Compound; Symmetry; Case; Method; Remark; ω_max(Γ) [cm^-1]
Hf3Mn2In; Cmmm; on the lattice of Hf3Ti2In; PBEsol; without LO-TO splitting; 167
CsLi2VO4; I-42m; -; PBEsol; without LO-TO splitting; 811